Simulation summary

At the optPBE-vdW level, the (10-10) surface of CuAuO2 [P63/mmc] (10.3 Å film) shows a net spin moment of 0.0 μB/atom.
At the HSE06 level, a neutral arsenic interstitial in As2CaLaPd5 [P4/mmm, no. 123] (36-atom cell, from the pure elements) (remark: doubtful: it includes the strain energy of another functional's geometry) shows an E_form of 2.1 eV.